DFT results

* H3SBr [R3m]: HSE06+D3 lattice constant a 5.490 Å, lattice constant c 9.073 Å, density 2.419 g/cm³, mean distance to the nearest neighbour 1.556 Å, shortest distance from H to its first shell of neighbours 1.383 Å, longest distance from H to its first shell of neighbours 1.383 Å
* Zn4S2SeTe [#6]: DFT-r2SCAN lattice constant a 6.537 Å, lattice constant b 3.987 Å, lattice constant c 6.892 Å, density 4.919 g/cm³, mean distance to the nearest neighbour 2.390 Å, β of the conventional cell 90.06 °
* η-Ti3N2: DFT-r2SCAN lattice constant a 2.997 Å, lattice constant c 21.50 Å, density 5.113 g/cm³, mean distance to the nearest neighbour 2.089 Å
* Ti2NbMo3 [#6]: DFT-r2SCAN lattice constant a 4.372 Å, lattice constant b 3.203 Å, lattice constant c 7.264 Å, density 8.155 g/cm³, mean distance to the nearest neighbour 2.713 Å, mean distance from Nb to its 14 nearest neighbours 2.951 Å